With DFT-LDA, we obtain for Mo4As5P [Cm] (remark: doubtful: it includes the strain energy of another functional's geometry) a mixing enthalpy with respect to P-6m2 Mo2P3 and P-6m2 Mo2As3 of 20.26 meV atom⁻¹.